{"formula": "orthorhombic WAlO₄", "sg": "Cmmm", "case": "substitutional Lu on the W site, dopant: Lu, 25%", "xc": "r²SCAN+SOC", "density of states within about 0.4 eV of the Fermi level [states/eV per atom]": 0.129}